Simulation summary

| crystal | case | functional | remark | solution energy (taking up bixbyite Lu2O3 and giving off monoclinic HfO2) [eV per Lu] |
|---|---|---|---|---|
| Pca2_1 Hf₀.₅Zr₀.₅O₂ (100) slab in vacuum (6 cation layers) | polarization parallel to c, Hf–Zr alternating plane stacking, 1 by 2 cell, uncovered surfaces, 2 Lu for Hf with 1 O vacancy per 51 Å² of cell area, dopants mid-slab | one-shot HSE06 on r2SCAN+rVV10 orbitals and geometries | not checked against measurements; includes a rearrangement of a face | 0.506 |